[B3LYP-D4/C-PCM] first transition state in the aqueous cleavage of the Si-H bond of SiH(GeH3)(OH)-H (a cluster model of SiGe) by OH⁻, 3 further explicit waters, etchant at 1 mol/L, associative path; at this point: Si-O forms: distance between the central Si and the leaving H = 1.501 Å, imaginary frequency magnitude = 56 cm^-1, silicon–oxygen separation along the forming bond = 2.696 Å, bond angle between the attacking and departing groups = 178 degrees
[PBEsol ΔSCF on HSE06 geometries] Si₃N₄ layer on the (001) surface of silicon, N atom (bonded to 1 H at 1.02 Å and 2 Si at 1.72 to 1.74 Å; bonded to the added H; 0.1 Å into the amorphous Si3N4 from the interface) at interstitial H (charge +1; 0.9 Å into the amorphous Si3N4 from the interface) in a stack (remark: atoms' shifts narrowly missed their lab check; one small model of the interface; a bond of the stack has broken): XPS binding-energy shift of N 1s from the same atom's defect-free value = 0.64 eV, initial-state part of the defect-induced N 1s BE shift (same atom, with vs. without the defect) = 0.58 eV, final-state (screening) contribution to the N 1s binding energy shift relative to the same atom in the defect-free structure = 0.06 eV